compound  symmetry  system  theory  result
hcp silver  -  -2% biaxial strain in the (0001) plane  revPBE+D3(BJ)  DOS near E_F (about ±0.2 eV) 0.280 states/eV per atom; avg. Fermi velocity v_F 13.48 10⁵ m/s; mean biaxial stress (tension positive) -4.893 GPa
HfWN₂  P6̄m2, No. 187  -1.6% uniaxial strain along [0001]  revPBE  DOS near E_F (about ±0.2 eV) 0.345 states/eV per atom
AgCu2Sn  P4/mmm  -  MS2  DOS near E_F (about ±0.2 eV) 0.300 states/eV per atom; avg. Fermi velocity v_F 10.89 10⁵ m/s
Zr₆CO  P312, No. 149  -  DFT-PBEsol  DOS near E_F (about ±0.2 eV) 0.718 states/eV per atom
VMoSi4  F222  -  DFT-PBEsol  DOS near E_F (about ±0.2 eV) 0.537 states/eV per atom
HfMoSeTe₃  P3m1, No. 156  -  DFT-PBEsol  DOS near E_F (about ±0.2 eV) 0.304 states/eV per atom
B2 CoAl  Pm-3m  -  WC  DOS near E_F (about ±0.2 eV) 0.433 states/eV per atom; avg. Fermi velocity v_F 3.178 10⁵ m/s
HfTaSe₄  C2/m, No. 12  -3% biaxial strain in the (001) plane  DFT (LDA)  DOS near E_F (about ±0.2 eV) 0.365 states/eV per atom